Crystal & Case & Method & Remark & Reaction energy of the ligand's uptake [eV] \\
\hline
F-covered amorphous Al$_2$O$_3$ (7.2 F atoms/nm²) & reaction Al* + F* + HCOOH(g) → Al(HCOO)* + HF(g) at a top Al atom (originally bonded to 2 O and 2 F), simulation cell with a 1.11 nm² cross-section parallel to the surface & ωB97M-V//r²SCAN+rVV10 & not checked against measurements; one patch of a glass that a learned potential made; the surface is metastable, as it has a lower form & -0.29 \\
HfF$_4$(100) surface & reaction HfH* + F* + SiH4(g) → HfH2* + SiH3F(g) at a top Hf atom (originally bonded to 6 F), simulation cell with a 1.52 nm² cross-section parallel to the surface & RPBE//r²SCAN+rVV10 & not checked against measurements & 0.90 \\
Cl-terminated ($\bar{1}$11) surface of monoclinic HfO$_2$ with 9.2 Cl atoms per nm² & reaction Hf* + N2H4(g) → Hf(N2H4)* at a top Hf atom (originally bonded to 4 O and 3 Cl), simulation cell with a 1.31 nm² cross-section parallel to the surface & RPBE//r²SCAN+rVV10 & not checked against measurements; includes the strain of a crowded layer; may include a rearrangement of the surface & -3.37 \\
fluorinated monoclinic HfO2(-111), with 18.3 F per nm² & reaction Hf(hfac)3* + F* + Hhfac(g) → Hf(hfac)4* + HF(g) at a top Hf atom (originally bonded to already come out onto the surface, 6.3 Å from its site, and has 6 F), in a rebuilt form of the surface, 1.31 nm² cell & ωB97M-V//r²SCAN+rVV10 & not checked against measurements; crowded by its periodic images; the surface has many rebuilt forms, and lower ones may exist; the surface is metastable, as it has a lower form & 0.18 \\
amorphous-state HfF$_4$ & reaction Hf* + F* + SiH4(g) → HfH* + SiH3F(g) at a top Hf atom (originally bonded to 6 F), simulation cell with a 1.39 nm² cross-section parallel to the surface & HSE06-D3(BJ)//r²SCAN+rVV10 & not checked against measurements; one site of one small amorphous model & 1.14 \\
amorphous-state AlOF & reaction Al(NH3)* + NH3(g) → Al(NH3)2* at a top Al atom (originally bonded to 4 F and 2 O), on a reconstructed surface, cell area 1.39 nm² & r²SCAN+rVV10 & not checked against measurements; a state may be metastable; one site of one small amorphous model & -0.28 \\
α-AlF$_3$(01$\bar{1}$2) plus one AlF$_3$ unit & reaction Al(Me2amd)* + F* + H(Me2amd)(g) → Al(Me2amd)2* + HF(g) (Me2amd = N,N'-dimethylacetamidinate) at the added Al atom (originally bonded to 5 F), simulation cell with a 1.92 nm² cross-section parallel to the surface & rev-vdW-DF2//r²SCAN+rVV10 & not checked against measurements; a state may be metastable & -0.12 \\
clean β-Ga$_2$O$_3$(010) & reaction GaCl3(py)* + pyridine(g) → GaCl3(py)2* (py = pyridine) at a top Ga atom (originally bonded to 3 O), simulation cell with a 1.37 nm² cross-section parallel to the surface & ωB97M-V//r²SCAN+rVV10 & not checked against measurements; a state may be metastable; crowded by its periodic images; the surface is metastable, as it has a lower form & -0.61 \\